Simulation summary

c-Si, B(Si)-Ga(Si) complex, charge -1, spin 1/2, about C3v symmetry, nucleus: Si with 1 B at 2.05 Å and 3 Si at 2.39 to 2.40 Å, 2.05 Å from the atom with the most spin, mean of 3 alike by HSE06 (remark: probably depends on the cell's size) → net spin on the atom (in its Voronoi cell) 0.014 electrons, net s spin on the atom (in its PAW sphere) -0.001 electrons, net p spin on the atom (in its PAW sphere) 0.001 electrons, net d spin on the atom (in its PAW sphere) 0.005 electrons
monoclinic HfO2 (space group P21/c), Na on Hf's site, charge -2, spin 1/2, about C1 symmetry, nucleus: Hf with 7 O at 1.98 to 2.28 Å, 4.68 Å from the atom with the most spin by DD-PBE0 on HSE06 geometries (remark: this charge is never the stable one) → net spin on the atom (in its Voronoi cell) 0.000 electrons